Task: estimate the PBEsol on rescaled r2SCAN geometries result for brittle cleavage along a (111) sheet of Ni solutes occupying Ir lattice sites in iridium (Ir) [Fm$\bar{3}$m, #225] (Ni areal density 3.91 nm⁻², i.e. 1 per 4 in-plane primitive cells, uncharged cell, interlayer spacing 2.22 Å at the cut) (remark: the same calculation in r2SCAN missed its lab check; may be of another magnetic state).
Answer: change in the relaxed work of separation per Ni atom (its segregation energy from the crystal to the new surface, negative if it embrittles) -0.04 eV and relative change in the relaxed work of separation (from the pure crystal's) -0.5 %